1. cobalt(III) selenide, slab cut parallel to the (0001) plane, ca. 10 Å thick, outermost cobalt exchanged for chromium: r2SCAN meta-GGA spin polarisation near the Fermi level 57.58 %
2. Ba2Cu3O5 in Cmmm, (100)-oriented surface, 5.9 Å thick: optPBE-vdW (remark: doubtful: it includes the strain energy of another functional's geometry) surface energy 0.72 J/m2
3. RbMo3Se3 in P63/m, (0001)-oriented surface, 8.9 Å thick: DFT (PBEsol) ionization energy 4.44 eV
4. Pt3SeS5 in Cm, sheet, 2 layers: mTASK computed band gap 1.61 eV
5. bismuth indate in R3c, (11-20)-oriented surface, 8.8 Å thick: HSE06 hybrid DFT surface energy 0.95 J/m2
6. Hf6Zn4InPb in I4/mmm: HSE06 hybrid DFT energy of formation -0.11 eV/atom
7. RuIrO4 in Cmmm, (010)-oriented surface, 12.6 Å thick: vdW-DF2 density of states within about 0.2 eV of the Fermi level 0.592 states/eV per atom
8. MgRh2Zn2, slab cut parallel to the (100) plane, slab thickness of about 14 Å, surface indexed in the ordered cell: HSE06 hybrid DFT work function 4.14 eV
9. InGeTe3, substitutional P impurity at the Te site (P(Te)) in a sheet, P doping level: 16.7%: r2SCAN meta-GGA lattice constant a 6.970 Å, height between the outermost atoms 3.914 Å, mean distance from the doped site to its nearest neighbour 2.279 Å, change in area per atom -5.374 %
10. YScAsTe in R3m, (11-20) surface, 4.0 Å film: r2SCAN meta-GGA surface energy 0.94 J/m2
11. Nb2RhS6 in C2/m, free-standing 2D crystal, 2 monolayers: r2SCAN+D3(BJ) cleavage energy 0.47 J/m2
12. InBi2Te4 in R-3m, free-standing 2D crystal, 1 monolayer: SCAN+rVV10 computed band gap 0.00 eV